Simulation summary

1. (0001) face of β-Si3N4, starting from 6.0 F nm⁻² and 6.0 NH nm⁻², following replacement of 2.0 N nm⁻² at a ratio of 3 F per N, 1.50 nm² cell: HSE06//r²SCAN+rVV10 (remark: a rebuilt layer, which a real surface needn't reach) valence band edge of the top half of the slab, referenced to the vacuum level -7.51 eV, LUMO energy of the top half of the slab with respect to the vacuum level -1.36 eV
2. AlN(10-10), bare before modification, with each of 2.2 N per nm² replaced by 3 Cl, 0.93 nm² cell: HSE06//r²SCAN+rVV10 valence band edge of the top half of the slab, referenced to the vacuum level -7.84 eV, LUMO energy of the top half of the slab with respect to the vacuum level -2.98 eV